DFT results

## Si(100)-(2×1):Cl with one Cl on each dimer atom, etch step (*Ge)2(*GeCl)SiCl + Cl(g) → (*Ge)2SiCl2 + *GeCl• (Cl• breaking the Si-Ge dimer bond, from the Si side; Ge in place of three of the site's Si neighbours), surface area of 1.18 nm² per cell
r²SCAN+rVV10 results
remark: this method missed its lab check on barriers; a structure isn't fully relaxed; its electronic state is in doubt; other bonds change too; semilocal DFT tends to lower or remove radicals' barriers; the etchant has already bound at the start; the saddle may be that of another motion
energy barrier referenced to an intermediate: 0.36 eV

## a-SiO2 with an OH site density of 4.1 sites/nm², reaction OH* + APTES → C9H22NO3Si* + H2O (APTES = (3-aminopropyl)triethoxysilane), A = 1.45 nm² per cell
ωB97M-V//r²SCAN+rVV10 results
remark: r2SCAN+rVV10 missed its lab check on barriers; a lower path may exist; one patch of a glass that a learned potential made; the slab has a lower form
activation energy from the adsorbed state: 1.66 eV
transition-state energy relative to the separated reactants: -0.10 eV

## β-Si3N4(0001) with 6.0 NH2 and 6.0 NH per nm², reaction N-Hf(NMe2)3* + NH3 + NH3 → N-Hf(NH2)(NMe2)2* + HNMe2 + NH3 (co-reactant's ligand exchange; following N-H* + Hf(NMe2)4 → N-Hf(NMe2)3* + HNMe2; the grafted Hf is bonded to one NH and one NH2 of the surface), 1.50 nm² cell
RPBE//r²SCAN+rVV10 results
remark: r2SCAN+rVV10 missed its lab check on barriers
activation barrier relative to the adsorbed state: 1.22 eV
transition-state energy relative to the separated reactants: 0.87 eV
Ea,rev (from adsorbed products): 0.60 eV
max(Ej − Ei) over all states i and later states j of the reaction path, including the desorbed state: 1.22 eV

## otherwise bare Si0.5Ge0.5(001)-2×1 surface, biaxially strained by −2.0% to match the in-plane lattice of Si, reaction SiCl3* → SiCl2* + Cl* (decomposition of an adsorbed fragment; the group's Cl moves to a surface Si atom that is two bonds from its site, and its Si atom bonds to a surface Ge atom that is two bonds from its site) at the two atoms of one dimer (Si-SiCl3 and Si-Cl), A = 2.36 nm² per surface cell
r²SCAN+rVV10 results
remark: this method missed its lab check on barriers; a state with two lone dangling bonds may have a lower, spin-polarized form; one random arrangement of the alloy; the reference surface relaxed to a lower form
forward reaction barrier, Ea,fwd: 0.72 eV
reverse activation energy: 0.89 eV

## a-TiO2 with an OH site density of 4.1 sites/nm², reaction O-H* + RuO4 → O-RuO3(OH)*, A = 1.46 nm² per cell
optB88-vdW//r²SCAN+rVV10 results
remark: r2SCAN+rVV10 missed its lab check on barriers; one patch of a glass that a learned potential made
activation energy from the adsorbed state: 1.20 eV
transition-state energy relative to the separated reactants: 0.60 eV

## hydroxylated α-Al2O3(0001), with 15.3 bridging OH per nm², reaction O-AlMe2* + H2O → O-AlMe(OH)* + CH4 (co-reactant's ligand exchange; following O-H* + AlMe3 → O-AlMe2* + CH4; the grafted Al is bonded to one O and one OH of the surface), 1.37 nm² cell
rev-vdW-DF2//r²SCAN+rVV10 results
remark: r2SCAN+rVV10 missed its lab check on barriers
activation barrier relative to the adsorbed state: 0.58 eV
transition-state energy relative to the separated reactants: -0.08 eV
Ea,rev (from adsorbed products): 1.61 eV

## a-HfO2 with an OH site density of 6.7 sites/nm², reaction C6H12BO3* + H* → C6H13BO3 at a full inhibitor layer of pinacolborane (bound by HBpin + H* → BC6H12O2* + H2; 3.3 per nm²), A = 1.19 nm² per cell
optB88-vdW//r²SCAN+rVV10 results
remark: r2SCAN+rVV10 missed its lab check on layers' densities and losses; one patch of a glass that a learned potential made
activation energy (E_act): 1.13 eV
energy of reaction to the adsorbed products: 0.73 eV
reaction energy with products at infinite separation: 2.34 eV
product desorption energy: 1.61 eV

## Mo(110) (clean surface), reaction C2H3O* + H2O → C2H4O + OH* at a full inhibitor layer of acetic acid (bound by AcOH → C2H3O* + O* + ½ H2; 3.9 per nm²), A = 1.54 nm² per cell
r²SCAN+rVV10 results
remark: this method missed its lab check on layers' densities and losses
activation energy from the adsorbed state: 0.78 eV
transition-state energy relative to the separated reactants: 0.26 eV
ΔE_rxn (separated reactants → adsorbed products): -0.56 eV
net reaction energy with reactants and products at infinite separation: 0.77 eV
reaction energy between isolated reactants and isolated products, surface annealed: 0.13 eV
product desorption energy: 1.33 eV